Calculated properties

1. ordered Mg$_{0.8}$Zn$_{0.2}$Se [R-3m]: r2SCAN cell parameter a 3.845 Å, c 47.06 Å, density 4.610 g/cm^3, ⟨d$_{NN}$⟩ 2.711 Å